Computed values

A Hf atom (bonded to 6 O at 2.01 to 2.22 Å; 4.2 Å from the defect's centre; 1.5 Å into the amorphous HfO2 from the interface) at interstitial O (charge -2; 0.3 Å into the amorphous SiO2 from the interface) in a stack of amorphous SiO₂ capped with amorphous HfO₂ was studied in r2SCAN ΔSCF on HSE06 geometries (remark: atoms' shifts narrowly missed their lab check; one small model of the interface; includes a wider rearrangement of the stack; atoms move off their sites; the frozen core made Hf's shifts 21% too large in test molecules), where its Hf 4f core-level shift relative to the same atom in the defect-free structure equals -0.28 eV.